HSE06 hybrid DFT predicts that defect complex V_In + 2 H near the heterointerface of an amorphous HfO2 film on amorphous In2O3 (3.0 Å deep in a-In2O3, measured from interface 1) (remark: one site in one model; the glass itself may hold the carrier; includes a wider rearrangement of the stack; this method missed its lab check) has an E(+5/+3) − E_V, with E_V of amorphous In2O3 of 0.96 eV, an E(+5/+1) − E_V, with E_V of amorphous In2O3 of 0.90 eV, an E(+3/+1) − E_V, with E_V of amorphous In2O3 of 0.85 eV and an E(+1/-1) − E_V, with E_V of amorphous In2O3 of 1.95 eV.